Computed values

We ran optB88-vdW on orthorhombic Sn2HfZrS6 (#26) (remark: doubtful: it includes the strain energy of another functional's geometry) and found that its formation energy referenced to the Pnma phases of SnZrS3 and SnHfS3 is 0.053 meV atom⁻¹.